Calculated properties

O_i in low-density a-InGaZnO4 (ρ = 5.53 g/cm³), at a site where it rests at charge 0 as a peroxide ion, with O bonded to Zn at 2.00 Å, In at 2.12 Å, Zn at 2.35 Å, In at 2.64 Å, and O bonded to In at 2.09 Å, Fermi level at the conduction band minimum, against ½O2 by DFT-HSE06 (remark: a learned potential made the glass; not checked against measurements, and a related check on crystals missed; one site in one model) → formation energy at charge 0 1.09 eV, formation energy at charge -2 -1.96 eV
boron adatom on fluorine-precovered molybdenum (110) (10.7 × 10¹⁴ F atoms/cm²), slab cell with a surface area of 1.12 nm² by rev-vdW-DF2 (remark: this method missed its lab check on clean surfaces; the layer has a lower arrangement that the search missed) → E_form using BH3 gas and H2 gas as references -0.71 eV, E_ads − E_ads(clean surface), positive if weaker 0.26 eV
RuCl2(CO)2 adsorbed on Ru(0001) precovered with 5.9 N per nm², 1.02 nm² cell by r2SCAN+rVV10//rev-vdW-DF2 (remark: the same calculation in rev-vdW-DF2 missed its lab check on clean surfaces) → ΔE_form, energy zero set by solid Ru and CH4, H2O, HCl and H2 gases 1.62 eV, E_ads − E_ads(clean surface), positive if weaker 1.82 eV
molecular N2 interstitial defect in amorphous InZnO (In/Zn = 1/1), E_F = E_CBM, with respect to N2(g), site bordering a void, geometry at charge 0: N2 molecule, one N with d(N–Zn) = 2.22 Å, the other without metal bonds by DD-PBE0 (remark: a learned potential made the glass; not checked against measurements; without dispersion; one site in one model) → formation energy at charge 0 1.74 eV
Ir(cyclo[C(CHCH3)CHCHCHCH])(chd) adsorbed on Ir(211), chd: 1,3-cyclohexadiene by RPBE//rev-vdW-DF2 (remark: the same calculation in rev-vdW-DF2 missed its lab check) → formation energy referenced to solid Ir and gas-phase CH4 and H2 13.52 eV
Rh(CH2CHCH2)2 on Rh(111) by optB88-vdW//rev-vdW-DF2 (remark: the same calculation in rev-vdW-DF2 missed its lab check) → formation energy referenced to solid Rh and gas-phase CH4 and H2 4.87 eV